ScLuBiAlO6 [R3], using the ScGaBiAlO6 cell parameters; WC; calculated band-gap energy 2.43 eV